monoclinic VSnPtSe6 (space group Cm)
functional: r2SCAN meta-GGA
net magnetic moment: 0.15 μB/atom